Calculated properties

| Crystal | Case | Method | Shortest C(adsorbate)-Ir(surface) bond length [Å] |
|---|---|---|---|
| benzotriazole adsorbed on bare Ir(111) | coverage 0.98 per nm², intact | vdW-DF2 | 2.28 |